r2SCAN+rVV10 predicts that Al1 Re6 Si5 Zr6 [P-62m] has a r2SCAN+rVV10 work of adhesion W<sub>ad</sub> with Zn(0001) of 3.48 J/m² and a ratio of work of adhesion to work of cohesion for the interface with Zn(0001) (DFT, r2SCAN+rVV10) of 2.92.